Simulation summary

[DFT-HSE06] NbMoSi [P-62m]: elastic constant C33 = 367.5 GPa, elastic constant C44 = 150.8 GPa, Poisson's ratio (Hill average) = 0.271, longitudinal speed of sound in a polycrystal = 7.234 km/s, transverse speed of sound in a polycrystal = 4.055 km/s, elastic Debye temperature = 542.9 K